| Crystal | Space group | Case | Functional | Remark | Result |
|---|---|---|---|---|---|
| orthorhombic Cd4HgS4Se | Imm2, No. 44 | - | PBEsol+D3(BJ) | doubtful: it includes the strain energy of another functional's geometry | enthalpy of formation -0.56 eV per atom |
| tetragonal NiNbO4 | I41md, No. 109 | neutral O-site vacancy (VO) (next to 1 Nb and 2 Ni), 36-atom cell, from the pure elements | optB88-vdW | doubtful: it includes the strain energy of another functional's geometry | E_form 2.42 eV |
| GeP | - | Si substituting for P in a sheet, 1 in 18 | r2SCAN meta-GGA | - | ΔE_sub 1.42 eV |
| orthorhombic trichromium dicarbide | Cmcm, No. 63 | - | AM05 | - | DOS within ~0.4 eV of EF 0.783 states/eV per atom |